Calculated properties

According to r²SCAN+rVV10, a neutral silver vacancy in Ag2Ga2Se3S [C2] has a change in net magnetic moment per vacancy of 0.00 Bohr magnetons.